Al2Sc5N7 (#166) (+1% biaxial strain in the (0001) plane) was studied in r2SCAN, where its out-of-plane strain normal to (0001) equals -0.372 %. Within r2SCAN, SrThBr6 (R-3) (-1% biaxial strain in the (0001) plane) is found to have an out-of-plane strain normal to (0001) of 0.919 %. Within HSE06, Al2Bi2BaO7 (#155) (+1.5% biaxial strain in the (0001) plane) is found to have an out-of-plane strain normal to (0001) of -0.887 %. Al2Ga2ScN5 (#160) (-0.5% biaxial strain in the (0001) plane) was studied in HSE06, where its out-of-plane strain normal to (0001) equals 0.226 %. SiSn (#187) (-2% biaxial strain in the (0001) plane) was studied in r2SCAN, where its out-of-plane strain normal to (0001) equals 0.667 %. Within r2SCAN, ZnTi2N MAX phase (-1% biaxial strain in the (0001) plane) is found to have an out-of-plane strain normal to (0001) of 0.690 %. MoNiO3 (#148) (-2% biaxial strain in the (0001) plane) was studied in r2SCAN, where its out-of-plane strain normal to (0001) equals 1.784 %. Within HSE06+D3, GaBNAs (P-6m2) (-2% biaxial strain in the (0001) plane) is found to have an out-of-plane strain normal to (0001) of -0.146 %. Zn3S2Se (#156) (+1.5% biaxial strain in the (0001) plane) was studied in PBEsol, where its out-of-plane strain normal to (0001) equals -0.949 %. Within r2SCAN, ilmenite-type ZnGeO3 (+2.4% biaxial strain in the (0001) plane) is found to have an out-of-plane strain normal to (0001) of -1.685 %. Within r2SCAN+D3(BJ), GaInSSe (#156) (-0.75% biaxial strain in the (0001) plane) is found to have an out-of-plane strain normal to (0001) of 0.592 %. Ti3Mg2 (R-3m) (-0.8% biaxial strain in the (0001) plane) was studied in r2SCAN, where its out-of-plane strain normal to (0001) equals 0.616 %.